compound & symmetry & case & functional & CBM depth below vacuum [eV] \\
\hline
Ni2InSbO6 & R3 & (11-20) surface, ending in O over O, O and Ni2InSb, from the bulk band edges & HSE & 5.13 \\
Tl2Zn(SO4)2·6H2O (010) & P2_1/c & O-terminated, with H beneath, from the bulk band edges & r²SCAN & 1.68 \\
Ga2ZnO4 (011) & Imma & terminated by half a plane of Zn2Ga, with O beneath, from the bulk band edges & r²SCAN & 3.50 \\
Bi2Mg2Ba (101) & I4/mmm & terminated by half a plane of Ba, with Mg beneath, from the bulk band edges & r2SCAN+rVV10 & 2.19 \\
GaInAg2O4 (10-10) & P-3m1 & AgO2-terminated, with InGa beneath, from the bulk band edges & HSE & 4.67 \\
SnBaSi3O9 (11-20) & P-6c2 & terminated by half a plane of Si2O4, with O beneath, from the bulk band edges & r²SCAN & 3.37 \\
SnGe7Te8 (01-15) & R3m & terminated by 4 Te, with 3 Ge beneath, from the bulk band edges & HSE & 3.94 \\
pseudobrookite TiGa2O5 (001) & - & Ga-terminated, with O beneath, from the bulk band edges & HSE & 2.85 \\